| Formula | Symmetry | Case | Theory | Remark | Theoretical band gap Eg [eV] |
|---|---|---|---|---|---|
| Al₂GaNP₂ | P3m1, #156 | +1% biaxial strain parallel to (0001) | PBEsol | doubtful: the gap is so narrow that the bands may be crossed or inverted | 0.09 |